Simulation summary

At the r2SCAN level, SrDyF5 (C2/c) shows an energy spacing of the two uppermost valence bands of 0.15 eV.
At the r2SCAN+rVV10 level, C14H15N3O3 (P-1) shows an energy spacing of the two uppermost valence bands of 0.19 eV.
According to r2SCAN+rVV10, cesium rubidium lead chloride (CsRbPbCl4) (I4mm) has an energy spacing of the two uppermost valence bands of 1.56 eV.
At the r2SCAN level, lanthanum bismuth titanium oxide (La2Bi2Ti3O12) (Fmm2) shows an energy spacing of the two uppermost valence bands of 0.00 eV.
According to r2SCAN+rVV10, silver bromide (AgBr3) (R-3m) has an energy spacing of the two uppermost valence bands of 0.00 eV.
According to r2SCAN, ScYO2S (P21/m) has an energy spacing of the two uppermost valence bands of 0.22 eV.
According to r2SCAN+rVV10, NaCa2LaSe4 (P2/m) has an energy spacing of the two uppermost valence bands of 0.00 eV.
According to r2SCAN+rVV10, HgH2SeBr2 (Cmc21) has an energy spacing of the two uppermost valence bands of 0.03 eV.
According to r2SCAN, Rb2BaP2O7 (R32) has an energy spacing of the two uppermost valence bands of 0.04 eV.
According to r2SCAN, Li3YS3 (R-3) has an energy spacing of the two uppermost valence bands of 0.05 eV.
According to r2SCAN+rVV10, potassium thallium bromide (K5TlBr6) (C2/m) has an energy spacing of the two uppermost valence bands of 0.72 eV.
At the r2SCAN+rVV10 level, bismuth chloride (BiCl3) (Pnma) shows an energy spacing of the two uppermost valence bands of 0.00 eV.
According to r2SCAN, sodium lithium gold oxide (Na2Li3AuO4) (C2/m) has an energy spacing of the two uppermost valence bands of 0.17 eV.
At the r2SCAN+rVV10 level, francium potassium chloride (FrK4Cl5) (Immm) shows an energy spacing of the two uppermost valence bands of 0.19 eV.
According to r2SCAN, lead niobium oxide (PbNb2O6) (R3) has an energy spacing of the two uppermost valence bands of 0.21 eV.
According to r2SCAN+rVV10, potassium promethium silver sulfide (KPm2AgS4) (Cmcm) has an energy spacing of the two uppermost valence bands of 0.09 eV.